* Ni3GeTe2 (P63/mmc), element: Ni: r2SCAN, with a core hole average Ni 2p3/2 binding energy (core-hole method) 852.59 eV, maximum Ni 2p3/2 BE difference between sites 0.64 eV
* Hf₂NiRh₅ (P4/mmm), element: Ni: r2SCAN, with a core hole average Ni 2p3/2 binding energy (core-hole method) 852.03 eV, maximum Ni 2p3/2 BE difference between sites 0.00 eV
* NiRuIr₂ (I4/mmm), element: Ni: r2SCAN, with a core hole average Ni 2p3/2 binding energy (core-hole method) 852.29 eV, maximum Ni 2p3/2 BE difference between sites 0.00 eV
* Pt₂NiGe (Fmmm), element: Ni: r2SCAN, with a core hole average Ni 2p3/2 binding energy (core-hole method) 851.99 eV, maximum Ni 2p3/2 BE difference between sites 0.00 eV